When an O atom (neighbours Ga at 1.93 Å (which has 4 O), Ga at 2.00 Å (5 O), In at 2.17 Å (5 O), In at 2.46 Å (5 O)) in amorphous InGaZnO_x (In/Ga/Zn molar ratio 3/2/1) (defect-free, quenched sample 8, 1 eV broadening, energy scale calibrated to ZnO's measured peak) is calculated with LAK with a full core hole on r²SCAN geometries (remark: not checked against measurements; a learned potential made the glass), the peak absorption cross section at the oxygen K edge (1st peak out of 3) is 1.48 Mb, the O K-edge absorption cross section at the 2nd of 3 peaks is 0.87 Mb and the peak absorption cross section σ_peak at the oxygen K edge (3rd peak out of 3) is 0.39 Mb.
When a H interstitial complexed with a P atom occupying a Si lattice site (Hᵢ–P_{Si}) in sinoite (disilicon dinitride oxide) (in its lowest form at each charge) is calculated with HSE06 (remark: not checked against measurements), the change in defect formation energy at -1.5% volumetric strain under hydrostatic deformation, charge state -2, Fermi level at the VBM is 239 meV, the change in defect formation energy at +1.5% volumetric strain under hydrostatic deformation, charge state -2, Fermi level at the VBM is -218 meV, the formation energy at -2% (001) biaxial strain relative to the unstrained crystal, charge state -2, Fermi level at the valence band maximum is 540 meV, the formation energy at +2% (001) biaxial strain relative to the unstrained crystal, charge state -2, Fermi level at the valence band maximum is -432 meV, the change in defect formation energy at -1% strain under uniaxial stress along [100], charge state -2, Fermi level at the VBM is 99 meV and the change in defect formation energy at +1% strain under uniaxial stress along [100], charge state -2, Fermi level at the VBM is -114 meV.
When Ti-alloyed polar Pca2₁ Hf₀.₂₅Zr₀.₇₅O₂ with Ti on 6.25% of cation sites (stress-free, one quasi-random Zr23Hf7Ti2O64 cell, uniform polarization reversal through the tetragonal structure) is calculated with PBEsol (remark: the same calculation in r2SCAN+rVV10 missed its lab check; real films switch at far lower fields), the intrinsic coercive field for forward switching, from the steepest slope of the energy path is 10.0 MV/cm and the backward-switching intrinsic E_c, from the steepest gradient of the energy–polarization path is 11.4 MV/cm.
We ran a collision-limit estimate on CCSD(T)//PBE0-D3(BJ) with Lindemann falloff on the gas-phase reaction RhF6 → RhF5 + F (remark: not checked against measurements; the program warned about an electronic state) and found that its log k upper limit (base 10, k in s⁻¹) at 300 °C and 100 Pa N₂ is 0.7.
We ran ωB97X-D3(BJ) on the transition state of the gas-phase ligand exchange Pt(MeCp)(CH3)3 + Al(C2H5)3 → Pt(C2H5)(MeCp)(CH3)2 + Al(C2H5)2(CH3) (singlet path, step 2 of 2) and found that its distance between the Pt and C atoms whose bond is broken in the reaction is 2.90 Å, its Mayer bond order (MBO) of the Pt–C bond cleaved during the reaction is 0.18, its distance between the Al and C atoms whose bond is broken in the reaction is 2.42 Å, its Mayer bond order (MBO) of the Al–C bond cleaved during the reaction is 0.28, its distance between the Pt and C atoms that become bonded in the reaction is 2.13 Å and its Mayer bond order of the new Pt–C bond made by the reaction is 0.74.
We ran r²SCAN with HSE06 band edges on a Li interstitial (Liᵢ) in Al₈SbAs₇ (space group F4̄3m, cubic) (an ordered alloy) (remark: a lower state may be missing) and found that its most positive stable charge is 1 e and its lower limit of the stable charge states is 0.00 e.
We ran r²SCAN on Ta-site Ag in amorphous Ni₅₀Ta₅₀ (mean over sites) (remark: not checked against measurements; a learned potential made the glass; only 2 sites gave a value) and found that its substitution energy with bulk Ag and bulk Ta as reference states is 0.91 eV.
We ran optB88-vdW//rev-vdW-DF2 on adsorbed CO₂ on the Si-terminated tetragonal-phase WSi₂(112) slab with a preadsorbed CO coverage of 9.6 nm⁻² (1.24 nm² cell) (remark: the same calculation in rev-vdW-DF2 missed its lab check on clean surfaces; the surface itself rearranges; the layer rearranges into a lower form than its reference; an adsorbed state may be short-lived; the layer has a lower arrangement that the search missed; the search may have missed a lower arrangement of the layer; may include a further rebuilding of the surface; the layer is metastable) and found that its adsorption energy E_ads (negative = bound) is 0.57 eV.
When a (0001)-oriented surface of IrAl₃ (space group P6₃/mmc, hexagonal) (Na3As-type structure, 15.5 Å slab, relaxed in the 1×1 cell, cut between atomic planes 1.24 Å apart, with Al outermost on both sides, for the outermost Al atom) is calculated with r²SCAN (remark: r2SCAN probably overstates the clean faces' magnetism; may depend on the slab's thickness), the outward displacement from the ideal bulk position is -0.07 Å, the lateral atomic relaxation from the bulk-truncated position is 0.00 Å, the partial charge from Bader analysis is 1.19 e, the minimum Al-Al distance is 2.548 Å and the local magnetic moment is 0.12 Bohr magnetons.
We ran HSE06 on Bi on Si's site in beta-Si3N4 (space group P63/m) (charge 0, spin 1/2, about Cs symmetry, nucleus: Si with 4 N at 1.69 to 1.76 Å, 3.97 Å from the atom with the most spin) (remark: this charge is never the stable one; the isotropic part lacks core polarization) and found that its isotropic part of the ²⁹Si hyperfine tensor is 5.18 MHz and its ²⁹Si anisotropic hyperfine parameter b (with A∥ = a + 2b) is -0.88 MHz.
When the etch step H2O2(g) → H2O (near the surface, with no covalent bond to it) + O (on the site's neighbour Si and the site's own Si), with the surface's Si-Si (the named bond) parted (the first reaction of H2O2 near the Si-Si back bond of (*Si)2(*SiH)Si(OH)) on hydrogen-passivated Si(100)-2×1 surface with one hydrogen atom on each dimer atom (1.18 nm² cell) is calculated with RPBE//r²SCAN+rVV10 (remark: not checked against measurements), the reactant adsorption energy (negative if bound) is -0.03 eV and the ΔE (separated reactants → product) is -4.31 eV.
When Ta segregated to the Σ3 (111)[11̄0] symmetric tilt GB in body-centred cubic W (substituting for W, 1.44 solute atoms per nm²) is calculated with PBEsol with spin–orbit coupling + Landauer transport (remark: the same calculation in r2SCAN missed its lab check on pure metals' clean boundaries; may not be converged), the change in specific resistance relative to the clean grain boundary is 0.010 fΩ m², the RA is 1.45 fΩ m², the ⟨R⟩, average electron reflection probability is 53.5 % and the specific Landauer conductance (per unit area) is 0.3679 ×10¹⁵ S/m².
When Sb on a lattice site complexed with N on a lattice site (SbGe–NGe) in germanium (Ge) (at the measured lattice, charge 0, atom: Ge with 1 N at 1.94 Å and 3 Ge at 2.44 to 2.53 Å, 1.9 Å from the defect) is calculated with r²SCAN, the QTAIM atomic charge of Ge in the ground state is 0.50 e and the change in Ge Bader charge relative to the perfect crystal is 0.50 e.
We ran r²SCAN on an O atom (neighbours Ga at 1.81 Å (which has 4 O), Zn at 1.91 Å (4 O), In at 2.24 Å (5 O); 3.52 Å from the defect) at an O vacancy holding one H (charge -1; as H on metal; the missing O was bonded to 2 In and 2 Zn; nearest metals In at 1.7 Å, In at 2.1 Å, Zn at 2.3 Å, Zn at 2.3 Å and In at 3.2 Å) in amorphous InGaZnO_x (In/Ga/Zn molar ratio 4/2/3) (remark: such values missed their lab check; a learned potential made the glass; metals trap two of the electrons, and in HSE06 such forms are almost never as stable as charge +1) and found that its ¹⁷O NMR quadrupolar coupling parameter C_Q is 5.19 MHz and its asymmetry η_Q of the quadrupole coupling tensor is 0.08.
We ran r²SCAN on a Zn atom (bonded to 4 O; 3.91 Å from the defect) at an O vacancy holding one H (charge -1; as H on metal; the missing O was bonded to 1 In and 2 Zn; nearest metals Zn at 1.6 Å, Zn at 1.8 Å, In at 1.8 Å, Zn at 2.8 Å and In at 2.9 Å) in amorphous InGaZnO_x (In/Ga/Zn molar ratio 1/1/4) (remark: not checked against measurements; a learned potential made the glass; metals trap two of the electrons, and in HSE06 such forms are almost never as stable as charge +1; without the cell's charged background, about 0.2 eV higher per unit of positive charge; with the core hole its sign may differ) and found that its Zn 1s binding energy shift in the initial-state approximation, relative to the Zn mean in the pristine film is 0.23 eV and its initial-state chemical shift of the Zn 1s XPS binding energy from the same atom's defect-free value is -0.04 eV.
When the 2H polytype of MoS₂ (P63/mmc) with phosphorus replacing 6.25% of the sulfur (2.3×10²¹ dopant atoms per cm³) (bulk layered crystal, periodic array of neutral dopants, at the undoped r2SCAN+rVV10 lattice, no spin-orbit coupling) is calculated with TASK on r²SCAN+rVV10 geometries (remark: not checked against measurements), the energy of the conduction valley at K relative to the valley between Γ and K (undoped host) is -0.072 eV and the change on doping in the energy of the conduction valley at K relative to the valley between Γ and K is 0.048 eV.
When a Li interstitial complexed with a N atom occupying an O lattice site (Liᵢ–N_{O}) in monoclinic gallium(III) oxide (charge +1, spin 1/2, on the O site with 3 Ga at a mean 1.87 Å, about C1 symmetry, nucleus: Ga with 5 O at 1.94 to 2.13 Å and 1 N at 1.95 Å, 1.95 Å from the atom with the most spin) is calculated with PBEsol on HSE06 geometries, the nuclear quadrupole coupling constant (NQCC) of gallium-69 is -27.2 MHz and the spin-up minus spin-down electron count in the atom's Voronoi cell is -0.003 electrons.
We ran r²SCAN-D4 on a saddle from the learned potential OrbMol-v2 on the gas-phase protolysis TiCpCl3 + N2H4 → Ti(NH2NH)CpCl2 + HCl (remark: not checked against measurements; DFT didn't confirm this saddle) and found that its electronic energy of the transition structure in step 2 of the 2-step singlet mechanism referenced to the isolated reactants is -20.5 kJ mol⁻¹.
We ran ωB97M-V//ωB97X-D3(BJ) on the gas-phase ligand exchange HfI4 + SiH2Cl2 → HfHI3 + SiHCl2I and found that its Eckart transmission coefficient for the highest-energy transition state at 100 °C is 1, its Eckart transmission coefficient for the highest-energy transition state at 200 °C is 1, its Eckart transmission coefficient for the highest-energy transition state at 300 °C is 1 and its Eckart transmission coefficient for the highest-energy transition state at 400 °C is 1.
We ran harmonic transition-state theory on r²SCAN+rVV10//rev-vdW-DF2 on the reaction Rh(C2H4)2(Cp)* → Rh(C2H4)(Cp)* + C2H4* on Rh(211) precovered with 11.2 H per nm² (1.78 nm² cell) (remark: the same calculation in rev-vdW-DF2 missed its lab check on clean surfaces' barriers; an adsorbate's ring lies on the surface, and has nearly left its metal; an adsorbed state may be short-lived; the slab's lower magnetic state isn't used; may be too fast, as any rise to the separated fragments isn't counted; further bonds break past the saddle) and found that its log10 k_f(200 °C) in s⁻¹ is 12.7, its log10 k_f(300 °C) in s⁻¹ is 12.8 and its log10 k_f(400 °C) in s⁻¹ is 12.8.
We ran r²SCAN-D4/SMD//B3LYP-D4 on the aqueous oxidation of the Si-Si bond of SiF3-SiH2PH2 (a cluster model of phosphorus-doped silicon) by HO2⁻ (3 further explicit waters, etchant at 1 mol/L, multistep oxidation) (remark: this method missed its lab check) and found that its Gibbs free energy of the reactant complex relative to the separated reactants at 25 °C is 16.5 kJ mol⁻¹, its ΔG(separated reactants → intermediate adduct) at 25 °C is -61.4 kJ mol⁻¹, its Gibbs energy of the second transition state relative to the separated reactants (2 Si-O bonds form, Si-Si breaks, O-O breaks and H transfer, 25 °C) is -63.0 kJ/mol and its G_rel of the product complex (25 °C, reference: infinitely separated reactants) is -596.4 kJ mol⁻¹.
We ran binary-encounter-Bethe (BEB) theory on G0W0 levels//ωB97X-D3(BJ) on gaseous Rh(PF3)2 (name: bis(trifluorophosphine)rhodium) (remark: not checked against measurements) and found that its total ionisation cross section σ_ion for 10 eV electrons is 0.448 Å², its total ionisation cross section σ_ion for 12 eV electrons is 1.33 Å², its total ionisation cross section σ_ion for 15 eV electrons is 2.68 Å², its total ionisation cross section σ_ion for 20 eV electrons is 5.53 Å², its total ionisation cross section σ_ion for 30 eV electrons is 10.9 Å² and its total ionisation cross section σ_ion for 50 eV electrons is 16.2 Å².
When interstitial O in HfZrO4 (space group Pc) (net spin 0 μB at charge 0 and 1 μB at charge -1) is calculated with HSE06 (remark: a lower electronic state was found; one charge is never the lowest (negative U); such energies were too low in their lab check), the optical ionization energy (vertical) for electron detrapping from charge -1 is 5.59 eV.
When the O vacancy complexed with a F atom occupying an O lattice site (VO–FO) in hexagonal germania (charge 0, spin 1/2, about C1 symmetry, nucleus: F with 1 Ge at 1.73 Å, part of the defect, 3.17 Å from the atom with the most spin) is calculated with HSE06 (remark: this charge is never the stable one), the spin-up minus spin-down electron count in the atom's Voronoi cell is 0.008 electrons and the N_p↑ − N_p↓ in the atom's PAW sphere is 0.001 electrons.